DFT results

When interstitial oxygen in low-density amorphous InGaZnO$_4$ (5.53 g/cm³) (at a site where it rests at charge 0 as a peroxide ion, with O bonded to Zn at 2.00 Å, Ga at 2.05 Å, In at 2.38 Å, and O bonded to Zn at 1.97 Å, Zn at 2.11 Å, Fermi level at the conduction band minimum, against ½O2) is calculated with DFT-r2SCAN (remark: a learned potential made the glass; not checked against measurements, and a related check on crystals missed; one site in one model), the defect formation energy E^f[X^q] for q = 0 is 0.87 eV.
When the gas-phase dissociative ionization e⁻ + tBuCl → tBu⁺ + Cl + 2 e⁻ (parent molecule: tert-butyl chloride) is calculated with B2GP-PLYP-D3(BJ)//ωB97X-D3(BJ) (remark: this method's mean absolute error is over its lab check's limit), the thermodynamic energy threshold E$_{thr}$ at 0 K is 10.22 eV.
We ran PBE0-D3(BJ) on the gas-phase reaction Ru(C2H5)Cp(CO)2 → RuCp(CO)2 + C2H5 (remark: not checked against measurements) and found that its heat of reaction, ΔH, at 298 K is 210.7 kJ/mol and its reaction entropy at 298 K and 1 bar is 197 J/(mol K).
We ran r2SCAN+rVV10 on the etch step (*Ge)3GeCl + H2O(g) → (*Ge)3Ge(OH) + HCl(g) (H2O replacing Cl) on slab of Ge(111) whose top-layer atoms are each capped with one Cl (1.25 nm² supercell) (remark: this method missed its lab check on barriers) and found that its activation barrier relative to the adsorbed reactants is 0.84 eV, its saddle-point energy relative to the separated-reactant asymptote is 0.70 eV, its reverse barrier height measured from the adsorbed product state is 0.46 eV and its overall E$_a$ (max. rise from any state to a later one, incl. desorption) is 0.84 eV.
We ran r2SCAN+rVV10 on monoclinic HfO$_2$ of space group P21/c doped with Nb at a 12.5% cation-site fraction and N at a 6.25% anion-site fraction (fully relaxed Hf$_{28}$Nb$_4$O$_{60}$N$_4$ supercell, one special quasi-random structure) (remark: not checked against measurements) and found that its B$_{VRH}$ is 209 GPa and its G$_{VRH}$ is 105 GPa.
When polar orthorhombic (Pca21) HfO2 with Zr on 75% of the cation sites, with the dopants filling adjacent cation planes in turn, normal to the polar phase's a axis (stress-free, Zr24Hf8O64 cell, uniform polarization reversal with oxygen crossing the cation planes, through Pbcm) is calculated with DFT (LDA) (remark: the same calculation in r2SCAN+rVV10 missed its lab check; real films switch at far lower fields), the intrinsic E$_c$ from the steepest slope of the path (forward) is 15.2 MV/cm and the intrinsic switching field from the maximum slope of the energy path, backward is 15.2 MV/cm.
When MoO2Cl2 adsorbed on a full inhibitor layer of acetylacetone (enol) (bound by Hacac → C5H7O2* + ½ H2; 2.7 per nm²), less one molecule per cell, on bare (110) face of tungsten (1.48 nm² surface unit cell) is calculated with transition-state theory on r2SCAN+rVV10 (remark: not checked against measurements; with estimated vibrations), the Arrhenius activation energy E$_a$,des for desorption of the intact molecule, T = 400 °C is 5.42 eV, the log₁₀ of the Arrhenius prefactor for desorption of the intact molecule, in s⁻¹, at 400 °C is 18.0, the 250 °C rate constant for desorption as the intact molecule, as log10(k/s⁻¹) is -34.2, the 400 °C rate constant for desorption as the intact molecule, as log10(k/s⁻¹) is -22.5 and the 550 °C rate constant for desorption as the intact molecule, as log10(k/s⁻¹) is -15.2.
When F$_\text{i}$ in TaC (Fm$\bar{3}$m, no. 225) (lowest-energy site, F kicks out C and occupies its site, F coordinated by 6 Ta and 4 C, host C displaced off-lattice) is calculated with DFT-r2SCAN, the d$_{min}$(F-Ta) is 2.21 Å, the d$_{min}$(F-C) is 2.44 Å and the d(F–V_C) with the vacancy at the nearest ideal C site is 0.49 Å.
We ran B2GP-PLYP-D3(BJ)//ωB97X-D3(BJ) on the gas-phase dissociative electron attachment e⁻ + CH2(SiMe3)2 → (CH3)3SiCHSi(CH3)3⁻ + H (parent molecule: bis(trimethylsilyl)methane) (remark: not checked against measurements) and found that its thermodynamic energy threshold E$_{thr}$ at 0 K is 2.63 eV.
When the MoOCl$_3$I···AlClI$_2$ product complex formed by gas-phase ligand exchange between MoOCl$_4$ and AlI$_3$ (spin singlet) is calculated with PW6B95-D3(BJ)//ωB97X-D3(BJ) (remark: not checked against measurements), the H − H(separated reactants) at 298 K is -110.0 kJ/mol.
When an In atom (bonded to 6 O; 2.51 Å from the defect) at interstitial H (charge -1; as a hydroxyl; nearest metals In at 2.3 Å, In at 2.5 Å, Zn at 2.5 Å, In at 2.6 Å and In at 2.8 Å) in amorphous In-Ga-Zn oxide (In:Ga:Zn = 4:2:3) is calculated with DFT-r2SCAN (remark: not checked against measurements; a learned potential made the glass; metals trap two of the electrons, and in HSE06 such forms are almost never as stable as charge +1; without the cell's charged background, about 0.2 eV higher per unit of positive charge; with the core hole its sign may differ), the In 1s binding energy shift without final-state effects, relative to the In average in the defect-free film is 0.02 eV and the initial-state contribution to the In 1s binding energy shift, referenced to the same atom with no defect present is 0.15 eV.
When vacancy-compensated Sr-doped Pca2₁ ZrO$_2$, Sr on 3.12% of cation sites and vacancies on 1.56% of O sites (biaxially strained (-1%) (001) film, one Zr$_{31}$SrO$_{63}$ special quasi-random supercell, monodomain state, direction 1 the long axis and direction 3 the polar axis, with P measured from fluorite) is calculated with r2SCAN+rVV10 (remark: not checked against measurements), the C11 is 394 GPa, the C22 is 364 GPa, the C33 is 372 GPa, the C23 is 127 GPa, the C13 is 122 GPa and the C12 is 164 GPa.